Simulation summary

| Compound | System | Method | Remark | Transition-state Bader charge of the reacting silicon atom [e] |
|---|---|---|---|---|
| a-SiO2 (4.1 OH/nm²) | reaction O-H* + SiHCl3 → O-SiCl3* + H2 (first ligand exchange), in-plane supercell area of 1.45 nm² | r2SCAN+rVV10 | one patch of a glass that a learned potential made; charges from the smooth valence density | 2.92 |